We ran DFT (r2SCAN) on Zn on Ga's site in beta-Ga2O3 [C2/m] (on the Ga site with 4 O neighbours at a mean 1.84 Å, net spin 2 μB at charge +1 and 1 μB at charge 0, in a metastable form at charge 0) (remark: one charge would lose its carrier to a band; from an extrapolated curve; such barriers missed their lab check, and real ones can be far lower) and found that its classical barrier for electron capture at charge state +1 (configuration-coordinate diagram) is 1.63 eV and its non-radiative electron-capture barrier by Marcus theory, starting from charge state +1 is 1.97 eV.